DFT results

L10 AuCu in P4/mmm
functional: EAM (force field)
remark: without LO-TO splitting
highest-frequency Γ mode without LO–TO splitting: 196 cm-1

NbTi3C4 in P-43m
functional: PET-OMat-S (machine-learned potential)
remark: without LO-TO splitting
highest-frequency Γ mode without LO–TO splitting: 713 cm-1

beta-cobalt aluminide, pressure: 5 GPa
functional: EAM (force field)
remark: without LO-TO splitting
highest-frequency Γ mode without LO–TO splitting: 314 cm-1

Sn5Pb5S6Te4 in Cm
functional: PET-OMAD-S (machine-learned potential)
remark: without LO-TO splitting
highest-frequency Γ mode without LO–TO splitting: 202 cm-1

Zr2Ge2PBr in P4mm
functional: PET-MAD-S 1.6 (machine-learned potential)
remark: without LO-TO splitting
highest-frequency Γ mode without LO–TO splitting: 270 cm-1

Al2Ga6PAs7 in P3m1
functional: MACE-MPA-0 (machine-learned potential)
remark: without LO-TO splitting
highest-frequency Γ mode without LO–TO splitting: 392 cm-1

InGa2As3 in P3m1, +0.8% biaxial strain in the (10-10) plane
functional: GFN1-xTB (tight binding)
remark: without LO-TO splitting
highest-frequency Γ mode without LO–TO splitting: 241 cm-1

CoRuGeSi in P4mm
functional: PET-OMat-S (machine-learned potential)
remark: without LO-TO splitting
highest-frequency Γ mode without LO–TO splitting: 308 cm-1